Relaxed structures from a DFT study of interstitial O near the interface of amorphous HfO2 on monolayer WSe2

They can include metastable forms and reference structures, such as a clean host or a free molecule. Learned potentials proposed many of the starting structures, and made any amorphous part.

A periodic cell (H16Hf100O209Se64W32), relaxed in HSE06+D3(BJ):
421
Lattice="13.1978 11.4296 0 -13.1978 11.4296 0 0 0 20.1295" pbc="T T T"
Se 6.987 14.953 1.547
Se -4.549 17.836 1.542
Se -2.86 3.519 1.565
Se 0.4 3.522 1.61
Se 3.66 3.498 1.632
Se -4.538 6.407 1.551
Se -1.221 6.376 1.597
Se 2.03 6.389 1.628
Se 5.289 6.38 1.585
Se 0.402 9.239 1.609
Se -9.541 9.288 1.631
Se -6.182 9.27 1.585
Se -2.874 9.253 1.583
Se 3.65 9.276 1.629
Se 7.002 9.267 1.575
Se 10.319 9.256 1.581
Se -11.17 12.09 1.645
Se -7.874 12.121 1.627
Se -4.531 12.096 1.559
Se -1.234 12.096 1.591
Se 2.03 12.087 1.625
Se 5.321 12.124 1.612
Se 8.671 12.1 1.555
Se 11.97 12.105 1.608
Se -6.219 14.948 1.556
Se -2.867 14.947 1.553
Se 3.664 14.932 1.614
Se 0.4 14.951 1.583
Se -1.235 17.818 1.569
Se 2.036 17.828 1.609
Se 5.301 17.818 1.579
Se 0.401 20.681 1.609
W -6.198 5.438 3.183
W -2.894 5.431 3.208
W -7.86 8.317 3.212
W -4.538 8.305 3.217
W -1.25 8.282 3.248
W 5.332 8.314 3.211
W 8.653 8.304 3.207
W -6.18 11.17 3.232
W -2.893 11.156 3.236
W 7.015 11.172 3.219
W 10.302 11.156 3.236
W -4.535 14.01 3.193
W -1.252 14.004 3.237
W 5.346 14.033 3.243
W 8.66 14.011 3.193
W 3.67 16.85 3.24
W -6.2 16.868 3.185
W -2.896 16.862 3.194
W 0.381 16.859 3.237
W -1.252 19.712 3.24
W -1.255 2.576 3.259
W 2.024 2.561 3.29
W 0.384 5.426 3.268
W 3.667 5.418 3.257
W 2.039 8.295 3.279
W -12.809 11.139 3.29
W 0.389 11.14 3.274
W -9.512 11.159 3.296
W 3.686 11.158 3.283
W -7.851 14.029 3.257
W 2.026 13.994 3.267
W 2.04 19.727 3.272
Se -4.554 6.383 4.839
Se 5.353 6.396 4.826
Se -6.154 14.984 4.843
Se 7.037 14.982 4.84
Se -4.552 17.814 4.833
Se 5.351 17.824 4.822
Se -2.924 3.544 4.872
Se 0.371 3.533 4.929
Se 3.679 3.524 4.916
Se -1.277 6.379 4.906
Se 2.023 6.38 4.91
Se -9.487 9.233 4.921
Se -2.903 9.248 4.893
Se 0.382 9.233 4.925
Se 3.712 9.239 4.917
Se 10.29 9.243 4.885
Se -6.194 9.251 4.868
Se 7 9.254 4.858
Se -7.811 12.131 4.917
Se -4.535 12.128 4.878
Se -1.264 12.111 4.907
Se 2.033 12.097 4.934
Se 5.384 12.133 4.902
Se 8.655 12.125 4.873
Se 11.926 12.104 4.92
Se -2.913 14.973 4.863
Se 0.373 14.969 4.9
Se 3.676 14.955 4.899
Se -1.275 17.804 4.886
Se 2.02 17.804 4.891
Se 0.38 20.652 4.926
Se -11.165 12.091 4.954
H -7.297 6.575 7.029
H 5.833 6.701 7.041
H 2.831 5.678 7.184
O -7.728 14.889 7.247
H 2.855 17.176 7.159
H -4.755 7.068 7.314
O 5.446 14.889 7.269
H -4.693 18.496 7.34
H 0.382 11.813 7.491
H 0.387 0.358 7.555
O -2.255 2.59 7.727
O 3.547 6.106 7.664
O 0.136 10.891 7.652
O 0.977 13.584 7.72
O 3.554 17.535 7.714
O 0.16 22.286 7.707
O 0.948 2.069 7.771
O -2.195 13.911 7.825
O -7.003 6.261 7.893
O 6.137 6.349 7.886
O 8.412 7.75 8.012
O -4.844 7.762 7.975
O 2.854 9.374 8.116
Hf -7.227 13.188 8.094
Hf 5.96 13.164 8.051
O -10.416 9.444 8.249
O 4.029 12.404 8.214
O -9.18 12.444 8.298
O -0.142 5.064 8.426
O 7.969 12.777 8.38
Hf -0.521 3.17 8.536
O 1.023 7.706 8.489
O -5.217 12.796 8.452
O -0.099 16.501 8.475
Hf -0.498 14.632 8.589
O 1.072 19.099 8.592
Hf 5.001 4.732 8.701
Hf 5.024 16.14 8.761
O -1.282 8.676 8.866
O -7.168 11.213 8.947
O 6.027 11.152 8.916
O -1.244 20.06 8.921
O -2.549 6.443 8.972
Hf 2.421 13.356 9.02
O -2.524 17.837 9.034
O 3.169 3.824 9.077
Hf 2.976 7.532 9.07
Hf 0.631 9.677 9.059
Hf -10.817 13.347 9.121
Hf 3.049 18.996 9.101
Hf 0.685 21.085 9.108
O -8.155 8.652 9.227
Hf 4.07 10.478 9.227
Hf 9.879 13.484 9.231
O 3.193 15.273 9.213
Hf -3.221 8.306 9.27
O 4.996 8.521 9.335
Hf -9.113 10.552 9.305
Hf -3.274 13.441 9.344
Hf -3.183 19.705 9.343
Hf -0.488 6.718 9.49
Hf -6.43 7.508 9.466
Hf 6.832 7.505 9.49
O 9.861 11.237 9.636
O -4.421 15.17 9.615
O 8.753 15.185 9.562
Hf -0.474 18.142 9.554
O -3.34 11.186 9.729
O 2.107 11.424 9.695
O 5.809 14.283 9.694
O -7.364 14.383 9.685
O -5.126 9.207 9.83
O 8.125 9.216 9.874
Hf -5.392 11.236 9.883
Hf 7.801 11.244 9.857
O -11.072 11.438 9.901
O -1.424 1.411 10.07
O 4.373 17.752 10.105
O 0.835 3.035 10.189
O -1.925 3.719 10.246
O 4.039 6.003 10.219
O 0.809 14.297 10.203
O 6.555 16.796 10.227
O -6.725 16.972 10.175
O -1.518 12.744 10.329
O -1.892 15.073 10.29
Hf -3.342 5.245 10.522
O 1.638 6.299 10.526
O 2.259 9.07 10.534
Hf -3.277 16.62 10.596
O 1.832 17.615 10.61
O -4.424 7.054 10.683
O -4.377 18.488 10.75
O 2.245 20.477 10.699
O -0.12 10.611 10.867
O -0.184 22.003 10.902
Hf 2.399 4.41 10.964
O 8.375 12.891 11.021
Hf -5.891 14.735 11.03
Hf 7.286 14.783 11.014
O -0.099 8.031 11.144
O -4.823 12.88 11.092
O 3.137 13.487 11.098
O -9.975 13.697 11.11
Hf 2.296 15.685 11.065
O -2.725 8.973 11.187
Hf 11.162 11.237 11.216
O -0.019 19.389 11.207
O -2.684 20.449 11.239
O -1.68 6.089 11.342
O -8.834 10.772 11.349
O 4.276 10.779 11.302
Hf -2.035 11.057 11.38
O -1.626 17.494 11.384
O -6.783 7.862 11.553
O 6.377 7.862 11.589
Hf -0.656 2.897 11.675
O -6.11 10.494 11.702
O 7.082 10.519 11.687
Hf 1.734 11.104 11.727
Hf -0.631 14.023 11.79
Hf 5.21 6.074 11.894
Hf -11.587 10.826 11.914
Hf 5.289 17.518 11.899
Hf 1.708 7.774 12.038
O -4.358 4.362 12.076
Hf -4.732 8.751 12.059
Hf 8.464 8.797 12.092
O -4.368 15.794 12.111
Hf 1.789 19.058 12.155
O 0.862 4.365 12.336
O -6.938 13.313 12.272
O 6.323 13.349 12.308
O 3.789 16.158 12.294
O 0.83 1.452 12.377
O 3.735 4.723 12.42
O 3.797 7.823 12.424
Hf -8.857 12.726 12.395
Hf 4.421 12.712 12.386
O 0.808 15.589 12.387
O 11.211 12.872 12.489
O -6.875 15.877 12.497
O 3.884 19.227 12.471
Hf -1.491 7.633 12.633
Hf -7.887 9.373 12.621
Hf 5.26 9.383 12.582
O 0.759 12.683 12.62
O 6.315 15.85 12.595
Hf -1.47 19.072 12.665
O -1.928 12.616 12.795
O -3.831 10.652 12.89
O 9.391 10.678 12.897
O 1.405 9.583 13.047
Hf -5.588 11.944 13.133
Hf 7.669 11.959 13.133
O -10.301 11.612 13.291
O 2.96 11.643 13.302
O -1.535 15.114 13.271
O 1.446 20.748 13.268
O 0.341 0.498 13.35
O -1.334 3.749 13.395
O -3.419 8.038 13.496
O -1.285 9.57 13.532
O 0.447 18.318 13.506
O 0.48 7.171 13.567
O -7.62 11.297 13.639
O 5.586 11.299 13.587
O -3.459 19.536 13.562
O -6.009 8.912 13.692
O 7.114 8.962 13.712
O -4.672 13.688 13.775
O 8.65 13.663 13.776
O -1.161 20.789 13.822
O 3.72 13.945 13.915
Hf 7.917 15.634 13.931
Hf -5.376 15.666 13.92
O -9.527 13.881 13.998
O -5.134 6.197 14.135
O 5.161 6.3 14.076
Hf -0.115 16.412 14.088
O -1.835 17.625 14.142
O -5.267 17.663 14.13
O 5.344 17.766 14.056
Hf -2.571 2.38 14.207
Hf 0.154 5.079 14.191
O -1.669 6.205 14.157
Hf -2.712 13.806 14.267
Hf 4.221 4.337 14.44
Hf 1.901 13.031 14.408
Hf 4.42 15.791 14.37
Hf -11.341 12.888 14.549
O 2.584 5.574 14.613
O -8.324 8.99 14.647
O 4.746 9.016 14.604
O 2.862 17.018 14.591
Hf 0.417 9.549 14.837
Hf 10.346 9.93 14.789
Hf -2.916 10.012 14.77
O 0.593 14.507 14.804
O 0.745 3.115 14.865
O 10.648 11.963 15.042
O -7.002 15.275 15.042
O -3.547 4.212 15.138
Hf -6.468 7.536 15.111
Hf 6.559 7.563 15.073
O -5.531 11.354 15.114
O 7.641 11.475 15.122
O 6.335 15.298 15.112
O -3.623 15.691 15.143
Hf -3.363 6.465 15.172
Hf 3.407 7.291 15.246
Hf -3.506 17.917 15.199
Hf 0.446 20.735 15.21
O -3.035 12.063 15.31
Hf 3.62 18.704 15.288
O 1.3 11.292 15.364
Hf 5.594 10.776 15.542
Hf -7.565 10.73 15.585
O -11.866 11.15 15.591
O 1.896 8.546 15.752
O 2.274 20.055 15.845
O -2.955 8.333 15.935
O -1.174 10.366 15.88
O -2.948 19.694 16.028
O -1.679 2.577 16.107
O -1.746 14.009 16.106
O -0.107 16.565 16.092
O -0.045 5.167 16.232
O -1.2 21.558 16.226
O 7.886 6.984 16.442
O -7.894 7.072 16.438
O 5.1 7.149 16.397
O 2.28 13.531 16.423
O 2.307 2.029 16.525
O 4.204 3.985 16.547
O -5.155 6.858 16.474
O 4.28 15.381 16.486
O -6.494 9.354 16.613
O 6.583 9.407 16.619
O -7.108 12.565 16.67
O 6.038 12.557 16.702
O 0.044 19.244 16.677
O 3.986 11.095 16.796
Hf 0.237 3.202 16.937
O 9.566 10.625 16.883
O -9.138 11.072 16.877
Hf -4.866 12.172 16.93
O -5.068 14.252 16.859
O 8.122 14.257 16.925
Hf 0.197 14.635 16.87
Hf 11.437 11.97 17.026
Hf 8.224 12.178 17.018
Hf -7.01 14.776 17.031
O -2.944 5.765 17.076
O 2.864 6.606 17.065
O -0.469 7.942 17.106
O -3.506 10.553 17.132
Hf -1.807 11.954 17.12
Hf 6.208 14.83 17.105
O 3.068 17.973 17.11
O -3.204 17.239 17.159
Hf -3.106 3.666 17.252
Hf -3.128 15.14 17.306
Hf 1.931 11.593 17.364
Hf -11.241 11.542 17.514
O 0.081 1.145 17.612
O 0.078 12.604 17.554
Hf -2.36 8.808 17.84
Hf -0.714 17.617 17.832
Hf 1.561 7.982 17.855
O 9.953 13.019 17.895
Hf 1.82 19.399 17.862
Hf -2.646 20.412 17.893
O -3.224 13.077 17.998
Hf 3.2 14.574 18.025
O -6.769 16.569 17.951
Hf 3.219 3.09 18.113
Hf -0.869 6.045 18.052
O -1.311 15.584 18.122
O 6.518 16.551 18.077
O -1.315 4.001 18.211
Hf 4.657 6.457 18.198
O 1.375 9.957 18.265
O 1.409 15.223 18.299
Hf -5.102 17.806 18.282
Hf 4.824 17.872 18.26
O 1.416 3.71 18.415
Hf -4.939 6.44 18.357
Hf 5.023 11.948 18.437
O 1.454 21.315 18.373
O -5.844 11.453 18.54
Hf -8.079 11.926 18.459
O -4.32 8.401 18.627
Hf -6.107 9.411 18.57
Hf 6.901 9.379 18.594
O -1.386 10.469 18.645
O 7.283 11.418 18.603
O 8.752 8.393 18.674
O 3.071 12.59 18.747
O -7.954 14.015 18.655
O 5.195 14.011 18.669
H -0.428 10.352 18.788
O 11.46 10.645 18.778
O -1.828 18.932 18.794
O -4.151 4.55 18.939
O 6.362 7.442 18.919
O -6.667 7.464 18.949
O 3.517 8.035 18.948
O -10.038 12.553 18.854
O 0.853 18.024 18.89
O 0.787 6.577 18.978
O -2.116 7.242 19.026
O -4.281 15.954 18.966
O 3.716 19.471 18.989
O 3.659 16.371 19.146
H -0.854 21.945 19.14
O 3.588 4.961 19.152
H -8.994 8.879 19.205
H 3.981 8.868 19.189
O -7.903 10.09 19.217
O 5.143 10.104 19.194
H 2.754 16.717 19.239
H 2.667 5.261 19.265
H -4.804 15.377 19.53
H 8.496 15.419 19.491

A periodic cell (H16Hf100O209Se64W32, charge -2), relaxed in HSE06+D3(BJ):
421
Lattice="13.1978 11.4296 0 -13.1978 11.4296 0 0 0 20.1295" pbc="T T T"
Se -4.586 6.383 1.542
Se 5.271 6.365 1.548
Se -6.237 14.927 1.529
Se -4.565 17.814 1.548
Se -2.906 3.491 1.556
Se 0.354 3.494 1.567
Se 3.624 3.472 1.577
Se -1.28 6.367 1.56
Se 1.987 6.379 1.579
Se -9.582 9.244 1.602
Se -6.226 9.244 1.563
Se -2.916 9.24 1.579
Se 0.358 9.237 1.599
Se 6.986 9.247 1.577
Se 10.29 9.23 1.584
Se 3.618 9.269 1.609
Se -11.216 12.064 1.596
Se -7.906 12.1 1.575
Se -4.558 12.083 1.551
Se -1.266 12.093 1.614
Se 1.991 12.074 1.641
Se 5.29 12.102 1.625
Se 8.631 12.073 1.562
Se 11.922 12.072 1.587
Se -2.894 14.927 1.571
Se 0.366 14.931 1.618
Se 3.626 14.907 1.636
Se 6.945 14.924 1.557
Se -1.253 17.777 1.606
Se 1.999 17.787 1.627
Se 5.256 17.781 1.581
Se 0.362 20.642 1.598
W -1.287 2.549 3.235
W 1.99 2.54 3.242
W -6.236 5.416 3.184
W -2.932 5.408 3.193
W 0.342 5.405 3.216
W 3.624 5.391 3.197
W -7.898 8.291 3.193
W -4.58 8.284 3.203
W -1.289 8.261 3.233
W 5.297 8.291 3.187
W 8.624 8.279 3.215
W -9.548 11.137 3.24
W -2.934 11.137 3.237
W 6.98 11.145 3.229
W 10.269 11.131 3.239
W -6.226 11.151 3.201
W -7.889 14.004 3.212
W -4.578 13.991 3.194
W 8.626 13.987 3.198
W -6.234 16.839 3.164
W -2.93 16.836 3.215
W -1.283 19.689 3.248
W 2.001 8.274 3.25
W 0.352 11.12 3.288
W 3.65 11.134 3.287
W -1.289 13.986 3.268
W 1.991 13.97 3.294
W 5.313 14.006 3.26
W 0.356 16.833 3.276
W 3.636 16.828 3.261
W 2.005 19.701 3.262
W 0.354 22.545 3.261
Se -4.587 6.366 4.831
Se 5.294 6.354 4.772
Se -6.24 9.239 4.847
Se -6.219 14.957 4.832
Se 7.007 14.964 4.847
Se -4.603 17.784 4.836
Se 5.322 17.814 4.827
Se -2.944 3.519 4.865
Se 0.347 3.515 4.887
Se 3.648 3.502 4.872
Se 1.986 6.345 4.859
Se -1.305 6.35 4.877
Se -9.518 9.23 4.884
Se -2.945 9.221 4.881
Se 0.347 9.197 4.917
Se 3.673 9.201 4.902
Se 6.958 9.219 4.857
Se 10.259 9.222 4.892
Se -11.19 12.073 4.91
Se -7.871 12.104 4.866
Se -4.594 12.101 4.87
Se -1.309 12.081 4.924
Se 5.347 12.101 4.913
Se 8.624 12.101 4.88
Se 11.906 12.085 4.906
Se -2.965 14.948 4.882
Se 0.341 14.941 4.937
Se 3.649 14.933 4.922
Se -1.311 17.788 4.911
Se 1.997 17.8 4.914
Se 0.355 20.643 4.918
Se 2 12.064 4.952
H 5.583 6.941 6.91
H -7.305 6.657 7.051
H 2.62 5.755 7.245
O 5.484 14.85 7.286
H 2.801 16.914 7.324
H -4.722 18.455 7.34
H -4.655 7.057 7.37
O -7.72 14.863 7.359
H -12.89 11.663 7.615
H 0.343 11.83 7.567
O 3.57 17.416 7.612
O 3.374 6.173 7.672
O 5.981 6.589 7.71
O 0.08 10.908 7.723
O 0.921 2.095 7.777
O 0.925 13.504 7.786
O -2.274 13.991 7.834
O 0.062 22.17 7.758
O -2.207 2.535 7.881
O -7.051 6.317 7.916
O -9.954 9.278 7.909
O 8.43 7.724 8
O -4.775 7.751 8.025
Hf 5.972 13.154 8.147
O 2.718 9.476 8.221
O -9.143 12.428 8.304
O 4.015 12.411 8.301
O -0.083 16.439 8.391
O -0.101 5.093 8.53
O 7.972 12.803 8.482
Hf -7.301 13.28 8.505
O 1.104 19.11 8.511
Hf -0.488 3.206 8.649
Hf 4.992 4.9 8.615
O 0.967 7.748 8.556
O -5.268 12.92 8.649
Hf -0.542 14.579 8.627
O -7.089 11.004 8.65
Hf 5 16.139 8.729
Hf 3.093 19.009 8.92
O -1.281 19.954 8.884
O -1.303 8.715 8.966
O 6.037 11.134 8.98
O 3.199 3.787 9.147
O -2.522 6.45 9.089
Hf 2.899 7.597 9.125
Hf 0.594 9.722 9.143
Hf -10.799 13.32 9.065
Hf 2.38 13.357 9.101
O 3.176 15.232 9.12
O -2.524 17.692 9.056
Hf -9.003 10.454 9.164
Hf 0.544 21.016 9.242
Hf 6.711 7.74 9.341
O 4.865 8.605 9.292
Hf 4.015 10.546 9.311
Hf -3.215 8.322 9.379
O -8.088 8.475 9.436
Hf -3.312 13.452 9.36
Hf 9.971 13.498 9.439
Hf -3.176 19.545 9.37
Hf -6.329 7.485 9.527
Hf -0.41 18.043 9.518
Hf -0.489 6.745 9.608
O -11.065 11.305 9.613
O -3.431 11.23 9.721
O 5.813 14.338 9.735
O -4.403 15.184 9.729
O 8.78 15.219 9.653
O 9.91 11.332 9.819
O -7.382 14.894 9.808
O -5.119 9.204 9.919
O 8.2 9.222 9.859
Hf 7.858 11.265 9.902
O 2.068 11.46 9.868
O 6.432 5.917 9.973
Hf -5.546 11.255 9.959
O 0.895 2.97 10.235
O 3.975 6.047 10.195
O -1.453 12.787 10.177
O 0.862 14.392 10.234
O 6.436 16.916 10.205
O 3.98 17.452 10.223
O -1.382 1.399 10.328
O -1.883 3.681 10.359
O -1.807 15.119 10.365
O 2.378 20.383 10.384
Hf -3.261 5.218 10.646
O 1.598 6.318 10.6
O 2.213 9.094 10.643
O -7.145 12.671 10.597
Hf -3.236 16.576 10.722
O 1.482 17.59 10.662
O -4.398 7.045 10.778
Hf 2.415 4.489 10.939
O -4.213 18.46 10.914
O -0.032 22.125 10.934
O -0.204 10.632 10.978
Hf 2.387 15.805 11.016
O 8.354 12.936 11.113
O -10.063 13.233 11.091
O 3.206 13.59 11.132
Hf -5.874 14.523 11.079
Hf 7.291 14.799 11.051
O -0.025 19.585 11.069
O -0.093 8.066 11.24
O -2.639 20.477 11.203
O -2.725 9.011 11.293
O -8.911 10.657 11.303
Hf -2.113 11.202 11.312
O -4.656 12.793 11.31
O -1.619 6.095 11.448
O 4.325 10.803 11.355
Hf 11.252 11.123 11.411
O -1.509 17.555 11.36
O 6.397 7.984 11.496
O -6.782 7.814 11.666
O 7.123 10.544 11.7
Hf -11.26 11.251 11.689
Hf -0.487 2.674 11.828
Hf 5.317 6.122 11.775
O -6.056 10.439 11.805
Hf -0.519 14.146 11.816
Hf 1.626 11.021 11.891
Hf 5.185 17.514 11.899
Hf 1.772 19.215 11.964
Hf -4.746 8.76 12.146
Hf 8.527 8.784 12.077
O -4.336 4.367 12.157
Hf 1.727 7.791 12.169
O -4.149 15.52 12.223
O 3.883 4.669 12.301
Hf -8.526 12.732 12.29
O -6.618 16.07 12.306
O 0.935 4.284 12.363
Hf 4.384 12.733 12.439
O 6.285 13.387 12.353
O 3.77 16.113 12.429
O 3.828 7.873 12.451
O 0.959 15.62 12.457
O 6.355 15.93 12.547
O 3.821 19.218 12.452
Hf -7.917 9.365 12.592
Hf 5.317 9.404 12.595
O -1.928 12.78 12.633
Hf -1.428 19.125 12.609
O 0.875 1.314 12.652
Hf -1.491 7.677 12.722
O 0.745 12.702 12.72
O 11.352 12.682 12.791
O 9.408 10.693 12.915
O -6.655 13.652 12.876
O -3.751 10.645 12.997
O 1.555 21.073 12.958
Hf 7.654 11.981 13.141
O 1.37 9.505 13.21
Hf -5.434 11.97 13.226
O -1.392 3.726 13.336
O -10.051 11.71 13.278
O 2.936 11.626 13.362
O -1.302 15.19 13.389
O 0.527 18.619 13.486
O -3.353 19.533 13.532
O -1.206 21.069 13.482
O 0.454 7.06 13.586
O -3.45 8.068 13.61
O -7.519 11.319 13.566
O 5.62 11.312 13.622
O 7.22 8.911 13.682
O -6.068 8.931 13.795
O 8.593 13.699 13.808
O 5.329 6.354 13.938
O -1.206 9.428 13.859
O -9.353 13.988 13.886
Hf -5.294 15.519 13.892
O 3.692 13.912 14.024
Hf 7.85 15.654 13.955
Hf 0.036 5.055 14.098
O -4.466 13.566 14.118
O -5.099 17.571 14.1
O -1.64 17.676 14.135
O 5.168 17.731 14.096
O -5.233 6.214 14.178
O -1.766 6.209 14.204
Hf 0.158 16.527 14.198
Hf -2.635 2.411 14.265
Hf -2.511 13.83 14.274
Hf 4.345 4.436 14.369
Hf -11.131 13.086 14.375
O 2.78 5.684 14.521
Hf 1.872 12.977 14.505
Hf 4.254 15.796 14.467
O -8.47 9.04 14.61
O 4.886 9.022 14.611
O 2.603 17.012 14.622
Hf 0.535 21.096 14.712
O 0.766 3.159 14.8
Hf 10.361 10.012 14.773
Hf -2.893 9.967 14.864
O 0.722 14.593 14.931
Hf 6.749 7.47 15.011
Hf -6.615 7.525 15.109
O 7.68 11.391 15.125
O -2.442 11.958 15.12
O 6.22 15.281 15.082
O -6.924 15.457 15.081
O -3.574 4.261 15.178
Hf -3.457 6.49 15.223
Hf 3.607 7.361 15.206
Hf 0.4 9.344 15.198
O -5.481 11.345 15.187
O -3.528 15.681 15.162
Hf -3.35 17.885 15.152
Hf 3.401 18.742 15.238
O -11.765 11.343 15.324
O 10.227 12.083 15.289
Hf -7.559 10.749 15.523
O 1.207 11.272 15.493
Hf 5.653 10.748 15.57
O 1.847 19.975 15.724
O 2.266 8.715 15.782
O -1.07 21.83 15.829
O -2.887 19.763 15.948
O -1.663 2.588 16.096
O -0.029 5.15 16.111
O -2.973 8.281 16.076
O -1.671 14.037 16.165
O 5.3 7.059 16.335
O -1.199 10.102 16.328
O -0.07 16.639 16.252
O 2.355 2.117 16.44
O -8.109 7.139 16.402
O -5.146 18.339 16.426
O 4.241 4.024 16.507
O -5.292 6.938 16.483
O 2.321 13.507 16.524
O 0.058 7.814 16.648
O -6.625 9.358 16.636
O 6.68 9.381 16.616
O -7.128 12.584 16.644
O 4.225 15.45 16.578
O 6.089 12.583 16.675
Hf 0.27 3.214 16.846
O -9.158 11.094 16.787
O 4.05 11.091 16.837
Hf 8.369 12.182 16.932
O -5.087 14.308 16.934
O 8.147 14.26 16.895
O 3.062 6.607 17.025
O -3.613 10.656 16.959
Hf -4.96 12.221 17.012
Hf 0.227 14.674 16.972
Hf -7.005 14.865 17.036
O 9.75 10.562 17.09
Hf -1.744 11.986 17.093
Hf 11.451 11.959 17.084
Hf 6.204 14.78 17.064
O -2.979 17.234 17.105
O 2.85 18.065 17.062
O -3.125 5.823 17.187
O -0.489 19.374 17.21
Hf -3.076 3.718 17.303
Hf -11.212 11.604 17.349
Hf -3.122 15.133 17.263
Hf 1.954 11.574 17.441
O 0.138 1.172 17.524
O 0.102 12.607 17.65
Hf -0.704 6.191 17.821
Hf 1.814 7.994 17.813
Hf -2.62 9.003 17.93
O -3.249 13.059 17.916
Hf 1.539 19.423 17.852
Hf -2.358 20.237 17.861
O 10.028 13.082 17.973
O -6.676 16.574 18.021
O 6.438 16.564 18.006
Hf 3.228 3.153 18.056
O -1.266 4.156 18.117
Hf 3.215 14.533 18.121
Hf -0.88 17.498 18.116
Hf 4.821 6.456 18.169
O -1.33 15.463 18.248
Hf 4.653 17.892 18.203
O 1.426 3.766 18.337
Hf -5.09 6.376 18.321
O 1.448 9.918 18.301
Hf -4.935 17.889 18.305
O 1.413 21.4 18.255
Hf 5.1 11.934 18.436
Hf -8.129 11.959 18.406
O 7.38 11.456 18.527
O 1.42 15.159 18.451
O 8.863 8.423 18.616
Hf -6.283 9.378 18.595
Hf 7.071 9.419 18.553
O 11.845 10.477 18.62
O -5.917 11.435 18.575
O -7.969 14.028 18.633
O -4.431 8.388 18.705
O 5.234 14.011 18.677
O -1.768 7.538 18.818
O -1.725 10.669 18.849
O 3.141 12.547 18.826
O -10.081 12.58 18.753
H -0.393 21.781 18.751
O 0.883 6.606 18.858
O -6.832 7.445 18.929
O 6.509 7.471 18.899
O 3.72 8.052 18.934
O 3.525 19.47 18.948
O -4.24 4.524 18.967
O -4.178 16.006 18.952
O 0.802 18.012 19.01
O 3.659 4.996 19.119
O -2.154 18.673 19.08
H 2.752 5.337 19.214
H -9.209 8.876 19.181
H 4.202 8.882 19.174
O -8.034 10.118 19.191
O 5.287 10.117 19.218
H -0.832 10.528 19.183
O 3.581 16.408 19.165
H 2.658 16.705 19.273
H -4.774 15.446 19.456
H 8.432 15.359 19.509
